compound, symmetry, method, bulk elastic modulus [GPa]
Pt2CrO6, C2/m, r2SCAN+U, 163